Simulation summary

[r²SCAN on r²SCAN+rVV10 geometries] a-SiO₂ (4.1 OH/nm²), surface O atom (bonded to H and Si, and to Al of the adsorbate; donating an H bond to O; 0.9 Å below the adsorbate-free surface's top heavy atom) beside the adsorbed product of the step O-H* + AlMe2(OiPr) → O-AlMe(OiPr)* + CH4, surface coverage 0.69 nm⁻² (remark: one small patch, and a learned potential made the glass; the surface is metastable, as it has a lower form; the product may have lower forms): Bader charge of O (ground state) = -1.54 e, Bader charge of O (with the core hole, counting its charge) = -0.91 e
[r²SCAN on r²SCAN+rVV10 geometries] hydroxylated m-HfO₂(-111) slab with 2.3 singly coordinated and 2.3 bridge-bonded OH groups per nm² of surface, O atom (in COS; bonded to C, and to Hf of the surface; accepting an H bond from O) of reacted COS (turned into CHO2S (with OH from the slab, on Hf)), surface coverage 0.76 nm⁻² (remark: other products may be lower): Bader charge of O (ground state) = -1.26 e, Bader charge of O (with the core hole, counting its charge) = -0.74 e, adsorbate's gain of Bader electrons with the core hole (which overstates the charge transfer) = 0.32